Calculated properties

r²SCAN+rVV10 gives the band of the torsion of OH bonded to Si (mixed with the symmetric N-C stretch of CH3 bonded to N; the higher in wavenumber of 2 such; one mode per cell) at the reacting site after the step O-H* + SiMe2(NMe2)2 → O-SiMe(NMe2)2* + CH4 on amorphous SiO$_2$ with 4.1 OH/nm² (cell covering 1.5 square nanometres) (remark: one small patch, and a learned potential made the glass; the product may have lower forms) a share of the named motion in the band of 51 %.